{"formula": "AgGe2Na3S6", "sg": "#1", "xc": "PBE", "remark": "doubtful: the cell and its end members may not have kept one structure", "energy of mixing from Ag2GeS3 and Na2GeS3 in the Cmc21 structure [meV/atom]": 7.365}
{"formula": "AgGeNaS3", "sg": "#4", "xc": "r2SCAN", "remark": "doubtful: the cell and its end members may not have kept one structure", "energy of mixing from Ag2GeS3 and Na2GeS3 in the Cmc21 structure [meV/atom]": 5.970}